Computed values

r²SCAN run on silver (Fm-3m), F–vacancy complex, F coordinated by 12 Ag finished: Bader charge on F = -0.74 e, volume of the F atom's Bader basin = 12.4 Å^3
rev-vdW-DF2 run on a 3-atom Mn cluster on monolayer WS2, lowest form found, unreacted with the surface (remark: the same calculation in r2SCAN+rVV10 missed its lab check; its magnetic state differs between methods) finished: average adatom–adatom binding energy per atom of the cluster, isolated-adatom reference (positive = attractive) = 0.94 eV, binding energy per atom relative to free atoms (positive = bound) = 1.56 eV